r2SCAN gives platinum on the germanium site (Pt$_\text{Ge}$) in L12 Ni$_3$Ge (Pm$\bar{3}$m) (1/8 substitution) a cell length a of 3.544 Å, an average bond length at the dopant site (12 nearest neighbors) of 2.543 Å and a relative variation of the volume per atom of 0.998 %.
r2SCAN gives WNb$_2$HfN$_2$ (P4mm) an average DOS within approximately ±0.4 eV of the Fermi level of 0.633 states/eV per atom.
r2SCAN gives a neutral mercury vacancy defect (v$_\text{Hg}$) (site 3 of 3) in ordered Hg$_{0.75}$Zn$_{0.25}$Se$_{0.5}$Te$_{0.5}$ (R3m) (32 atoms per supercell) a calculated ε(lowest unoccupied) − ε(highest occupied) of 0.000 eV.
HSE06 predicts that a (110)-oriented surface of In$_3$AuZr$_4$ (P4/mmm) (4.4 Å thick film) (remark: doubtful: it includes the strain energy of another functional's geometry) has an E$_{surf}$ of 1.45 J/m2.
r2SCAN gives Gd2Ge2O7 (C2/m) an electron effective mass m* of 0.43 m_0.
PET-OMat-S+D3(BJ) (machine-learned potential) gives Pt$_3$SeS$_5$ (Cm) (remark: doubtful: it relaxed to a cell whose proportions differ from the given one's by over 8%) an average volume per atom of 17.7 Å³ per atom.
In the lab, undoped GaN (wurtzite, P63mc) shows a band gap of 3.4 eV (at Γ). LDA predicts that aluminum on the gallium site (Al$_\text{Ga}$) in rock-salt GaN (Fm$\bar{3}$m) (1/27 substitution) has a calculated largest spacing between adjacent energy levels near the Fermi level of 0.528 eV and a calculated ε(lowest unoccupied) − ε(highest occupied) of 0.528 eV.
r2SCAN+D3(BJ)-ATM+SOC predicts that ordered Ba$_{0.5}$Ca$_{1.5}$Ge (Pmc2$_1$) has an electron effective mass m* of 0.22 m_0.
SOGGA11 predicts that neutral niobium on the germanium site (Nb$_\text{Ge}$) in PtNb$_6$Ge (Pm$\bar{3}$) (32 atoms per supercell) has an average DOS within approximately ±0.4 eV of the Fermi level of 1.067 states/eV per atom.
HSE06 predicts that aluminum on the boron site (Al$_\text{B}$) in Mn$_2$YB$_2$ (I4/mmm) (1/10 substitution) (remark: doubtful: the cell isn't fully relaxed) has an energy of substitution of 0.22 eV.
HSE06 predicts that tin on the antimony site (Sn$_\text{Sb}$) in Ba$_3$Sb$_2$P (P$\bar{6}$2m) (dopant: Sn, 8.33%) has a M$_{tot}$ per cell of 1 Bohr magnetons and a largest atomic spin magnetic moment of 0.226 Bohr magnetons.
r2SCAN predicts that Nb substituting for Se in Li4SeO5 (C2/c) (1 in 4) has a M$_{tot}$ per cell of 1 Bohr magnetons and a largest atomic spin magnetic moment of 0.118 Bohr magnetons.
PBEsol predicts that lead on the vanadium site (Pb$_\text{V}$) in VGdO$_4$ (I4$_1$/amd) (1/6 substitution) has a cell length a of 7.201 Å, a lattice parameter c of 6.441 Å, an average bond length at the dopant site (4 nearest neighbors) of 2.019 Å and a relative variation of the volume per atom of 2.764 %.
r2SCAN gives the (10-10) surface of AuCoS2 (R-3m) (3.8 Å film) an E$_{surf}$ of 0.88 J/m2.
HSE12 gives Al substituting for Si (site 2 of 2) in CaSi3 (I4/mmm) (1 in 48) an average DOS within approximately ±0.4 eV of the Fermi level of 0.263 states/eV per atom.
LDA predicts that ordered Cd$_{0.5}$Hg$_{0.5}$S (P3m1) (remark: doubtful: it includes the strain energy of another functional's geometry) has a formation energy per atom of -0.47 eV/atom.